Simulation summary

compound, symmetry, case, lab value, functional, remark, result
hexagonal Pb₆SiO₈, P6₃mc, -, -, optB88-vdW, -, theoretical largest energy gap near the Fermi level 2.184 eV; theoretical gap between the highest occupied and lowest unoccupied levels 2.184 eV
brucite MgH₂O₂, P3̄m1, "nanosheet, 1L", -, PBE+D3, -, electron affinity (EA) 0.55 eV
rhombohedral Al₆O (aluminum oxide), R3̄m, "N_O, site fraction 1/4", -, r²SCAN, -, theoretical gap between the highest occupied and lowest unoccupied levels 0.000 eV
W2S3Se, P-3m1, -, -, PBE+D3(BJ), -, lattice constant a 3.184 Å; c lattice constant 24.62 Å
orthorhombic Co₃NiB₂ (cobalt nickel boride), Cmmm, "Pt_Co (site 3 of 3), doped with 5.56% platinum", -, GGA-PBEsol, -, electronic DOS in a window of about ±0.4 eV centered on the Fermi energy 0.977 states/eV per atom; spin polarization near the Fermi level -40.47 %; cell spin magnetic moment 15 μ_B; largest local magnetic moment (spin contribution) 0.980 μ_B
tetragonal TiSnO₄ (titanium tin oxide), I4̄m2, "(100) surface plane, 7.7 Å slab", -, GGA-PBE, doubtful: it includes the strain energy of another functional's geometry, specific surface energy 0.59 J/m²
hexagonal TaSiC₂, P6₃mc, "(112̄0) surface plane, 6.4 Å slab", -, GGA-PBE, doubtful: it includes the strain energy of another functional's geometry, specific surface energy 1.95 J/m²
MnP-type nickel monosilicide, Pnma, "(001) surface plane, 11.2 Å slab", -, GGA-PBE, -, specific surface energy 1.87 J/m²
cubic BN (boron nitride), F4̄3m, "(110) surface plane, 15.3 Å slab", -, r²SCAN, -, valence band maximum below the vacuum level 6.91 eV
monoclinic Ga₂AlBN₂As₂, Pm, -, -, GGA-PBEsol, -, V/N 14.6 A^3/atom
orthorhombic tridymite (silicon dioxide), C222₁, "(110) surface plane, 13.1 Å slab", "SiO2 (amorphous): mean surface energy 0.26 J/m² (296 K, total surface energy (enthalpy), heat of solution)", r²SCAN+D3(BJ), doubtful: it includes the strain energy of another functional's geometry, specific surface energy 1.95 J/m²
rhombohedral ordered PbS₀.₇₅Se₀.₂₅, R3̄m, "(101̄0) surface plane, 3.6 Å slab", -, GGA-PBEsol, -, valence band maximum below the vacuum level 4.50 eV
half-Heusler MgCuBi, F4̄3m, "neutral V_Mg, pure-element reservoirs, 24-atom supercell", -, GGA-PBEsol, -, ΔEf 0.84 eV
InGa3Al2N6, P3m1, "C substituting for N (site 3 of 6), 1 in 18", -, HSE06+D3(BJ), "doubtful: differences from other cells or methods may come from unequal k-meshes, smearings or other settings", theoretical largest energy gap near the Fermi level 1.521 eV; cell spin magnetic moment 0.000 μ_B; largest local magnetic moment (spin contribution) 0.000 μ_B
TiTaTe4, P-3m1, "Mn substituting for Ti, 1 in 4", -, TPSS, -, electronic DOS in a window of about ±0.4 eV centered on the Fermi energy 0.571 states/eV per atom; spin polarization near the Fermi level 0.48 %; cell spin magnetic moment 2.52 μ_B; largest local magnetic moment (spin contribution) 2.998 μ_B
hexagonal MoO₃ (molybdenum(VI) oxide), P6/mmm, -, -, r²SCAN, -, Voigt–Reuss–Hill shear modulus 111.7 GPa; polycrystalline Young's modulus (Hill) 276.7 GPa; C11 369.3 GPa; C12 85.66 GPa; C13 36.79 GPa; C33 544.2 GPa